With DD-RSH-CAM, we obtain for Re on Sn's site in Zn2SnO4 in P4122 a max. stable charge state q of 3 e and a lower limit of the stable charge states of 0.00 e. Calculations on an O atom (bonded to 2 In and 2 Zn; 3.16 Å from the defect) at interstitial H (charge -1; as H on metal; nearest metals Zn at 1.6 Å, In at 1.8 Å, Zn at 2.3 Å, Zn at 3.3 Å and In at 3.4 Å) in a-InZnO (In:Zn = 1:2) with r²SCAN (remark: not checked against measurements; a learned potential made the glass; usually not the lowest form at this charge; without the cell's charged background, about 0.2 eV higher per unit of positive charge; with the core hole its sign may differ) yield an initial-state contribution to the O 1s binding energy shift from the average over O atoms in the defect-free film of 0.43 eV and an O 1s binding energy shift in the initial-state approximation, relative to the same atom without the defect of 0.15 eV. With HSE06 on r²SCAN geometries, we obtain for a Ga atom (bonded to 5 O; 2.97 Å from the defect) at an O vacancy with one H 6.0 Å away (charge -1; as H on metal; the missing O was bonded to 1 In and 2 Ga; the metals nearest to the vacant site are In at 2.0 Å, Zn at 2.3 Å, Ga at 2.5 Å, Ga at 3.0 Å and In at 3.1 Å) in amorphous In-Ga-Zn-O (In:Ga:Zn = 2:3:1) (remark: such values missed their lab check; a learned potential made the glass; it may ionize in a larger cell; metals trap two of the electrons, and in HSE06 such forms are almost never as stable as charge +1) a ⁷¹Ga quadrupole coupling constant (C_Q) of 11.6 MHz. Calculations on Na_Zn–Ga_Zn in ZnO (zinc oxide) (charge 0, C1 symmetry, local vibrational mode: the 3rd highest of 3 found about its light atoms, mostly of atoms other than the defect's Na) with r²SCAN (remark: the defect has a further local mode, which wasn't calculated; may lie within the host's longitudinal optical band) yield a modal KE fraction (O neighbour, 2.19 Å from defect Na) of 0.26, a modal KE fraction (O neighbour, 2.16 Å from defect Na) of 0.21, a fraction of the mode's kinetic energy on a nearby O atom (larger contribution of 2 such atoms) of 0.06, a mode kinetic energy fraction on the smaller contributor of 2 nearby O atoms of 0.05, a modal KE fraction (O neighbour, 2.17 Å from defect Na) of 0.03 and a fraction of the mode's kinetic energy on a nearby Ga atom of 0.02. Calculations on the aqueous oxidation of the Ge-H bond of GeH3-H by H2O2 with F⁻ (3 further explicit waters, etchant at 1 mol/L, its parts already together, one-step oxidation) with PBE0-D3(BJ)/SMD//B3LYP-D4 (remark: this method missed its lab check) yield a Gibbs free energy of the reactant complex relative to the separated reactants at 25 °C of 17.3 kJ/mol, a G_TS − G_reactants (separated reactants) for forming Ge-O and H-O, breaking Ge-H and O-O and transferring H, at 25 °C of 153.4 kJ/mol and a relative Gibbs energy of the post-reaction complex (25 °C, separated reactants as zero) of -335.2 kJ/mol. With r²SCAN, we obtain for Ta substituting for Si at the Si core of a 30° Shockley partial in SiC (silicon carbide) in F-43m (Burgers vector 1/6⟨112⟩, line along ⟨110⟩, glide plane (111), core structure: glide set, with its core atoms paired along the line, one defect per 12.3 Å of line) a shortest interatomic distance to Ta at the core in charge state +1 of 1.99 Å, a Löwdin atomic charge of Ta at the dislocation core (defect charge state +1) of 1.25 e, a separation between the most favourable binding site and the centre of the dislocation core in charge state +1 of 2.4 Å and a Voronoi excess volume, before segregation, of its most favourable core site at charge +1 of 4.2 %. With r²SCAN ΔSCF, we obtain for Ge_Zr–Ge_Zr in monoclinic zirconia in P21/c (charge 0, atom: Ge with 5 O at 1.83 to 1.95 Å, part of the defect) (remark: such values missed their lab check) a Ge 2p BE shift referenced to the germanium-on-zirconium defect with charge 0 of 0.04 eV, a Ge 2p BE shift due to initial-state effects, relative to the Ge-on-Zr defect at q = 0 of 0.01 eV and a final-state contribution to the Ge 2p core-level shift relative to Ge on the Zr site in charge state 0 of 0.03 eV. Calculations on a freestanding ZrO2 membrane with (-111) faces and 6 cation layers, derived from the monoclinic P21/c polymorph (each face with 2 H2O taken up, 2 Y-for-Zr substitution plus 1 O vacancy per 44 Å² cell, dopants at the surface) with LDA on r²SCAN+rVV10 geometries (remark: not checked against measurements; sensitive to the arrangement of H) yield a change in the vacuum level difference across the slab relative to the undoped slab (surface closer to the dopants minus surface farther away) of -1.41 eV. Calculations on the ligand-exchange pathway from MoBr4 + SiH(CH3)3 to MoHBr3 + SiBr(CH3)3 in the gas phase with ωB97M-V//ωB97X-D3(BJ) yield a transmission coefficient κ (Eckart tunneling, highest TS, 100 °C) of 1, a transmission coefficient κ (Eckart tunneling, highest TS, 200 °C) of 1, a transmission coefficient κ (Eckart tunneling, highest TS, 300 °C) of 1 and a transmission coefficient κ (Eckart tunneling, highest TS, 400 °C) of 1. Calculations on AlI3 adsorbed on (111)-oriented, Al/Sc-terminated Al3Sc after prior adsorption of 7.7 Br atoms per nm² (periodic surface cell of 1.16 square nanometres) with r²SCAN+rVV10//rev-vdW-DF2 (remark: the same calculation in rev-vdW-DF2 missed its lab check on clean surfaces) yield an energy of adsorption (negative = exothermic) of -0.75 eV. Calculations on the reaction HCOOH* → HCO* + OH* on Ru(10-15) precovered with 1.2 dmpd per nm² (1.69 nm² cell, dmpd: 2,4-dimethylpentadienyl) with harmonic transition-state theory on rev-vdW-DF2 (remark: this method missed its lab check on clean surfaces' barriers) yield a log10 of the forward rate constant in s⁻¹ at 200 °C of 9.0, a log10 of the forward rate constant in s⁻¹ at 300 °C of 9.7, a log10 of the forward rate constant in s⁻¹ at 400 °C of 10.3 and a log₁₀(k_−1/s⁻¹), reverse step, per site with θ = 1 for each reacting adsorbate, T = 300 °C of -0.5. With RPBE, we obtain for O grain-boundary diffusion in fcc Au along the Σ5 (310)[001] symmetric tilt boundary (remark: the same calculation in r2SCAN missed its lab check) an excess energy of O on a substitutional site over the most favorable O configuration there of 0.11 eV and an energy of the O interstitial relative to the lowest-energy O configuration there of 0.00 eV.